## RbNa2Th2Mg4P4N2F (I4/mmm), (001) surface
r²SCAN+rVV10 results
surface formation energy: 0.3 J m⁻²

## Zr3Ir3GaSi2 (P-62m), (11-21) surface
GGA-PBEsol results
surface formation energy: 2.2 J m⁻²

## PbHf3O8 (P2), (111) surface
r²SCAN results
surface formation energy: 1.3 J m⁻²

## tetragonal ordered AlSb0.75As0.25(102) (I-42m, #121)
r²SCAN+rVV10 results
surface formation energy: 0.8 J m⁻²